Simulation summary

Task: estimate the r2SCAN meta-GGA result for Ag diffusion along the Σ17 (410)[001] symmetric tilt grain boundary in fcc Cu (remark: this method missed its lab check).
Answer: ΔE_sub of Ag relative to the most stable Ag state there 0.00 eV, ΔE(Ag_Cu–V_Cu) vs. the lowest-energy Ag configuration there 0.46 eV and excess energy of interstitial or interstitialcy Ag over the most favorable Ag state there 0.33 eV